First-principles data

Task: estimate the LAK + defect scattering theory result for a carbon atom occupying a cobalt lattice site in cobalt disilicide (CoSi2) (space group No. 225) (remark: not checked against measurements).
Answer: residual resistivity in the dilute limit 11.5 μΩ cm per at.%

Q: What does RPBE + defect scattering theory give for a carbon atom occupying a silicon lattice site in calcium monosilicide (CaSi) (space group No. 63) (remark: not checked against measurements)?
A: The residual resistivity in the dilute limit (averaged over directions) is 13.0 μΩ cm per at.%.

Q: What does RPBE + defect scattering theory give for a silicon interstitial in titanium disilicide (TiSi2) (space group No. 70) (with a the shortest axis and c the longest) (remark: not checked against measurements; a host atom left its site as it relaxed; another form has nearly the same energy)?
A: The residual resistivity in the dilute limit (averaged over directions) is 8.77 μΩ cm per at.%.

Q: What does LAK + defect scattering theory give for a tungsten atom occupying a silicon lattice site in titanium monosilicide (TiSi) (space group No. 62) (remark: not checked against measurements; only the initial slope, as a whole at.% may add far less)?
A: The residual resistivity in the dilute limit (averaged over directions) is 68.9 μΩ cm per at.%.